Computed values

Task: estimate the ωB97X-D3(BJ) result for gaseous TiCl3(NEtMe) (name: trichloro(ethylmethylamido)titanium).
Answer: Hirshfeld partial charge on titanium 0.43 e, lowest Hirshfeld partial charge on any Cl atom -0.18 e, max. Hirshfeld charge on one Cl atom -0.15 e and Hirshfeld group charge of the methylethylamido (NMeEt) ligand 0.08 e

Q: What does ωB97X-D3(BJ) give for gaseous TiH2F (name: fluorodihydridotitanium)?
A: The Hirshfeld partial charge on titanium is 0.64 e, the Hirshfeld charge on each H atom is -0.19 e, the Hirshfeld partial charge on fluorine is -0.26 e, the Hirshfeld N$_{α}$ − N$_{β}$ for the Ti atom is 1.00, the per-atom H Hirshfeld spin population is 0.00 and the Hirshfeld N$_{α}$ − N$_{β}$ for the F atom is -0.01.

Task: estimate the ωB97X-D3(BJ) result for gaseous TiCl2(NMe2)2 (name: dichlorobis(dimethylamido)titanium).
Answer: Hirshfeld partial charge on titanium 0.45 e, lowest Hirshfeld partial charge on any Cl atom -0.23 e, max. Hirshfeld charge on one Cl atom -0.21 e and Hirshfeld charge per dimethylamido ligand 0.01 e

Q: What does ωB97X-D3(BJ) give for gaseous TiCl3(O2CH) (name: trichloro(formato)titanium)?
A: The Hirshfeld partial charge on titanium is 0.48 e, the lowest Hirshfeld partial charge on any Cl atom is -0.13 e, the max. Hirshfeld charge on one Cl atom is -0.11 e and the Hirshfeld charge on the formato ligand is -0.13 e.

Q: What does ωB97X-D3(BJ) give for gaseous Ti(OtBu)2⁻ (doublet, anion of: bis(tert-butoxo)titanium)?
A: The Hirshfeld partial charge on titanium is -0.12 e, the Hirshfeld charge on each tert-butoxo ligand is -0.44 e, the Hirshfeld N$_{α}$ − N$_{β}$ for the Ti atom is 1.03 and the Hirshfeld spin population on each tert-butoxo ligand is -0.02.

Task: estimate the ωB97X-D3(BJ) result for gaseous TiH3(SH)⁺ (doublet, rearranged, cation of: trihydrido(sulfanyl)titanium).
Answer: Hirshfeld partial charge on titanium 0.82 e and Hirshfeld N$_{α}$ − N$_{β}$ for the Ti atom 1.02

Q: What does ωB97X-D3(BJ) give for gaseous TiF2(OH)2⁺ (doublet, cation of: difluorodihydroxotitanium)?
A: The Hirshfeld partial charge on titanium is 0.94 e, the Hirshfeld charge on each F atom is -0.15 e, the lowest charge on any coordinated OH group from Hirshfeld population analysis is 0.01 e, the maximum OH ligand charge (Hirshfeld) is 0.35 e, the Hirshfeld N$_{α}$ − N$_{β}$ for the Ti atom is 0.00 and the per-atom F Hirshfeld spin population is 0.00.

Q: What does ωB97X-D3(BJ) give for gaseous Ti(NMe2)2(OH) (name: bis(dimethylamido)(hydroxo)titanium)?
A: The Hirshfeld partial charge on titanium is 0.49 e, the Hirshfeld charge per dimethylamido ligand is -0.13 e, the Hirshfeld (stockholder) charge of coordinated OH is -0.23 e, the Hirshfeld N$_{α}$ − N$_{β}$ for the Ti atom is 0.99, the Hirshfeld spin population on each NMe2 ligand is 0.00 and the Hirshfeld fragment spin population ρ$_{spin}$ of the hydroxo ligand is 0.01.